AM05 run on Pd4PtTe (C2/m) finished: density of states within about 0.2 eV of the Fermi level = 0.841 states/eV per atom
r²SCAN run on VAgZn6 (P4/mmm) finished: density of states within about 0.2 eV of the Fermi level = 0.395 states/eV per atom
HSE06 run on Ta₄Sb₂AsP (P3̄m1), at the lattice parameters of Hf₄Sb₂AsP finished: density of states within about 0.2 eV of the Fermi level = 0.504 states/eV per atom
r²SCAN run on V₂Nb₂Ge₃ (vanadium niobium germanide) (R3̄m), at the lattice parameters of Ti₂Nb₂Ge₃ finished: density of states within about 0.2 eV of the Fermi level = 0.742 states/eV per atom, spin polarisation near the Fermi level = 34.57 %, largest spin moment on one atom = 1.823 μB
rev-vdW-DF2 run on HfTiS₂Se₂ (P3̄m1), ε_biax = -0.5% in the (0001) plane finished: density of states within about 0.2 eV of the Fermi level = 0.254 states/eV per atom, energy relative to the unstrained cell = 0.553 meV/atom, mean in-plane stress, positive in tension = -0.671 GPa
r2SCAN+rVV10 run on Nb₄SiC₅ (R3m) finished: density of states within about 0.2 eV of the Fermi level = 0.628 states/eV per atom
optPBE-vdW run on S (I4/mmm), at 3 GPa finished: density of states within about 0.2 eV of the Fermi level = 0.329 states/eV per atom, mean Fermi velocity = 8.691 10⁵ m/s
r²SCAN run on intermetallic Ca₂MgHgBi₄ (I4̄m2) (remark: doubtful: the k-mesh, or the interpolation on it, may be too coarse) finished: density of states within about 0.2 eV of the Fermi level = 0.152 states/eV per atom
HSE06 run on A15 tungsten (remark: doubtful) finished: density of states within about 0.2 eV of the Fermi level = 0.160 states/eV per atom
BLYP run on Nb2Fe3Pt3 (Pmmm) finished: density of states within about 0.2 eV of the Fermi level = 0.621 states/eV per atom, spin polarisation near the Fermi level = -68.37 %, largest spin moment on one atom = 2.259 μB
HISS run on CoPt7 (Fm-3m), +2% biaxial strain in the (001) plane, other dimensions held (remark: doubtful) finished: density of states within about 0.2 eV of the Fermi level = 0.442 states/eV per atom, energy relative to the unstrained cell = 19.64 meV/atom, mean in-plane stress, positive in tension = 10.03 GPa
LDA run on A15 V₃Pt, ε_biax = +1% in the (001) plane finished: density of states within about 0.2 eV of the Fermi level = 1.492 states/eV per atom
LDA run on PdGeSi (P4/nmm) finished: density of states within about 0.2 eV of the Fermi level = 0.335 states/eV per atom
LDA run on intermetallic Ni₅Pd (P4/mmm), ferromagnetically ordered finished: density of states within about 0.2 eV of the Fermi level = 1.782 states/eV per atom, spin polarisation near the Fermi level = -76.78 %, largest spin moment on one atom = 0.635 μB
HSE06 run on MnP-type NiSi (Pnma) finished: density of states within about 0.2 eV of the Fermi level = 0.183 states/eV per atom
PBEsol run on Ni₄GaSn₂Sb (nickel gallium tin antimonide) (I4/mmm) finished: density of states within about 0.2 eV of the Fermi level = 0.637 states/eV per atom